1. (100) facet of δ-Ni2Si (b < a < c setting), Ni-terminated, with adsorbed OH, slab cell with a surface area of 1.05 nm²: rev-vdW-DF2 (remark: not checked against measurements) mean formation energy per adsorbate (1.0 per nm², against H2O(g) and H2(g)) -0.66 eV, mean formation energy per adsorbate (3.8 per nm², against H2O(g) and H2(g)) -0.71 eV, mean formation energy per adsorbate (5.7 per nm², against H2O(g) and H2(g)) -0.59 eV
2. first intermediate in the aqueous cleavage of the Si-Si bond of SiH(OSiH3)2-SiH3 (a cluster model of silicon's native oxide) by HF2⁻, 3 further explicit waters, etchant at 1 mol/L, associative path; at this point: adduct: B3LYP-D4/C-PCM Si-Si distance (bond to the leaving group) 2.356 Å, Si-F distance (new bond) 1.864 Å, angle between the new bond and the bond to the leaving group 85 degrees
3. vanadous chloride (space group C2/m, #12): RPBE//rev-vdW-DF2 (remark: open d shells are described poorly without a U; only collinear orders in a small cell were searched) net magnetic moment per formula unit 0.00 μB, largest atomic moment 2.53 μB
4. cubic rocksalt (B1) AlN with calcium and zirconium substituting 16.7% and 16.7% of the cations, respectively, zero stress, one Al32Ca8Zr8N48 special quasirandom structure (SQS): DFT (LDA) (remark: the same calculation in r2SCAN+rVV10 missed its lab check) energy relative to the wurtzite phase 130.1 meV per formula unit